Within r²SCAN+rVV10, GaPoCl [Pnnm] is found to have an exfoliation energy of 17.4 meV/Å², an exfoliation energy of 72 meV/atom, a layer ionisation energy of 6.18 eV and a layer electron affinity of 3.99 eV. Within r²SCAN+rVV10, triclinic SbPS [No. 1] is found to have an exfoliation energy of 19.0 meV/Å², an exfoliation energy of 97 meV/atom and a layer step in vacuum level of 0.06 eV. orthorhombic CuP2Se [No. 61] was studied in r²SCAN+rVV10, where its exfoliation energy equals 26.8 meV/Å², its exfoliation energy equals 61 meV/atom, its layer ionisation energy equals 5.49 eV and its layer electron affinity equals 4.25 eV. Within r²SCAN+rVV10, triclinic C16H22N2O20P4Zn3 [No. 2] is found to have an exfoliation energy of 23.5 meV/Å², an exfoliation energy of 32 meV/atom, a layer ionisation energy of 5.93 eV and a layer electron affinity of 2.83 eV. Within r²SCAN+rVV10, rhombohedral Hf2PTe2 [No. 166] is found to have an exfoliation energy of 22.4 meV/Å², an exfoliation energy of 56 meV/atom, a layer states at Fermi level of 0.28 per eV per atom, a layer work function of 5.02 eV and a layer thickness between outermost nuclei of 6.54 Å. Within r²SCAN+rVV10, ZrS2 [R-3m] is found to have an exfoliation energy of 16.9 meV/Å², an exfoliation energy of 66 meV/atom, an exfoliation energy from a better stacking of 17.9 meV/Å² and a layer ionisation energy of 6.79 eV. monoclinic CrPTeS3 [No. 12] was studied in r²SCAN+rVV10, where its exfoliation energy equals 15.8 meV/Å², its exfoliation energy equals 59 meV/atom and its layer ionisation energy equals 6.23 eV. Within r²SCAN+U+rVV10, trigonal Ni(OH)2 [No. 164] is found to have an exfoliation energy of 41.1 meV/Å², an exfoliation energy of 70 meV/atom, a layer ionisation energy of 3.43 eV, a layer electron affinity of 0.97 eV and a layer net moment of 2 μB per formula unit. rhombohedral ZnGeSe2 [No. 160] was studied in r²SCAN+rVV10, where its exfoliation energy equals 52.6 meV/Å², its exfoliation energy equals 175 meV/atom, its exfoliation energy without relaxing the layer equals 64.0 meV/Å², its layer step in vacuum level equals 2.54 eV and its layer thickness between outermost nuclei equals 4.75 Å. Within r²SCAN+rVV10, triclinic AuP10 [No. 2] is found to have an exfoliation energy of 18.9 meV/Å², an exfoliation energy of 42 meV/atom, a layer ionisation energy of 5.15 eV and a layer electron affinity of 3.96 eV. Within r²SCAN+rVV10, monoclinic Rb2H4TeO6 [No. 15] is found to have an exfoliation energy of 41.5 meV/Å², an exfoliation energy of 128 meV/atom, an exfoliation energy without relaxing the layer of 59.4 meV/Å² and a layer ionisation energy of 5.62 eV. Within r²SCAN+rVV10, InSb3S6 [Cmc21] is found to have an exfoliation energy of 24.6 meV/Å², an exfoliation energy of 92 meV/atom, an exfoliation energy without relaxing the layer of 29.8 meV/Å² and a layer ionisation energy of 6.11 eV. monoclinic HfTa2Te6 [No. 12] was studied in r²SCAN+rVV10, where its exfoliation energy equals 23.0 meV/Å², its exfoliation energy equals 95 meV/atom, its exfoliation energy from a better stacking equals 23.9 meV/Å², its layer states at Fermi level equals 0.48 per eV per atom and its layer work function equals 4.73 eV. Within r²SCAN+rVV10, Ni3GeTe2 [P63/mmc] is found to have an exfoliation energy of 30.0 meV/Å², an exfoliation energy of 66 meV/atom, a layer states at Fermi level of 0.52 per eV per atom, a layer work function of 4.44 eV and a layer thickness between outermost nuclei of 5.15 Å. monoclinic InTeCl [No. 14] was studied in r²SCAN+rVV10, where its exfoliation energy equals 21.3 meV/Å², its exfoliation energy equals 89 meV/atom and its layer ionisation energy equals 6.46 eV. Within r²SCAN+rVV10, PtS2 [R-3m] is found to have an exfoliation energy of 20.7 meV/Å², an exfoliation energy of 75 meV/atom and an exfoliation energy from a better stacking of 21.8 meV/Å². Within r²SCAN+rVV10, tetragonal PbSbSe2F [No. 129] is found to have an exfoliation energy of 31.6 meV/Å², an exfoliation energy of 53 meV/atom, a layer ionisation energy of 4.91 eV and a layer electron affinity of 4.61 eV. monoclinic NiCo2Se6 [No. 12] was studied in r²SCAN+rVV10, where its exfoliation energy equals 26.5 meV/Å², its exfoliation energy equals 96 meV/atom, its exfoliation energy without relaxing the layer equals 40.9 meV/Å², its exfoliation energy from a better stacking equals 33.5 meV/Å² and its layer states at Fermi level equals 0.44 per eV per atom. BiOBr [P4/nmm] was studied in r²SCAN+rVV10, where its exfoliation energy equals 19.6 meV/Å², its exfoliation energy equals 50 meV/atom and its layer ionisation energy equals 7.56 eV. monoclinic C14H16FeN2O6 [No. 14] was studied in r²SCAN+rVV10, where its exfoliation energy equals 21.5 meV/Å², its exfoliation energy equals 35 meV/atom, its exfoliation energy without relaxing the layer equals 31.0 meV/Å², its layer ionisation energy equals 3.18 eV and its layer electron affinity equals 1.95 eV. LaSe2S [Cmcm] was studied in r²SCAN+rVV10, where its exfoliation energy equals 22.4 meV/Å², its exfoliation energy equals 44 meV/atom, its layer states at Fermi level equals 0.16 per eV per atom, its layer work function equals 5.82 eV and its layer thickness between outermost nuclei equals 8.79 Å. Within r²SCAN+rVV10, monoclinic Co2SnTa4Se12 [No. 12] is found to have an exfoliation energy of 20.8 meV/Å², an exfoliation energy of 71 meV/atom, a layer states at Fermi level of 0.13 per eV per atom, a layer band overlap of 0.07 eV and a layer work function of 5.41 eV. monoclinic MnSnTe4 [No. 10] was studied in r²SCAN+rVV10, where its exfoliation energy equals 20.4 meV/Å², its exfoliation energy equals 96 meV/atom, its exfoliation energy from a better stacking equals 22.4 meV/Å², its layer states at Fermi level equals 0.35 per eV per atom and its layer work function equals 5.13 eV. Within r²SCAN+U+rVV10, PaTiCl6 [C2/m] is found to have an exfoliation energy of 12.9 meV/Å², an exfoliation energy of 63 meV/atom and a layer ionisation energy of 5.32 eV. Within r²SCAN+rVV10, HgInSBr [P3m1] is found to have an exfoliation energy of 14.9 meV/Å², an exfoliation energy of 49 meV/atom, an exfoliation energy from a better stacking of 15.2 meV/Å² and a layer step in vacuum level of 0.53 eV. Within r²SCAN+rVV10, ZnC4N6 [Pnma] is found to have an exfoliation energy of 11.5 meV/Å², an exfoliation energy of 61 meV/atom, a layer ionisation energy of 7.02 eV and a layer electron affinity of 1.44 eV. Within r²SCAN+rVV10, rhombohedral In2HfI6 [No. 148] is found to have an exfoliation energy of 12.7 meV/Å², an exfoliation energy of 79 meV/atom and a layer ionisation energy of 5.79 eV. triclinic KInGe2Cl8 [No. 2] was studied in r²SCAN+rVV10, where its exfoliation energy equals 15.0 meV/Å², its exfoliation energy equals 58 meV/atom, its layer ionisation energy equals 7.15 eV and its layer electron affinity equals 3.46 eV. tetragonal PbIF [No. 129] was studied in r²SCAN+rVV10, where its exfoliation energy equals 16.3 meV/Å², its exfoliation energy equals 48 meV/atom and its layer ionisation energy equals 6.86 eV. Within r²SCAN+rVV10, orthorhombic Ba2SrGe [No. 63] is found to have an exfoliation energy of 49.8 meV/Å², an exfoliation energy of 301 meV/atom, a layer states at Fermi level of 0.98 per eV per atom, a layer work function of 2.67 eV and a layer net moment of 0.57 μB per formula unit. TlCl3 [C2/m] was studied in r²SCAN+rVV10, where its exfoliation energy equals 11.1 meV/Å², its exfoliation energy equals 52 meV/atom, its layer ionisation energy equals 8.45 eV and its layer electron affinity equals 5.45 eV. Within r²SCAN+rVV10, trigonal Ta3SeI4Br3 [No. 156] is found to have an exfoliation energy of 17.2 meV/Å², an exfoliation energy of 75 meV/atom, a layer step in vacuum level of 0.62 eV and a layer thickness between outermost nuclei of 3.59 Å.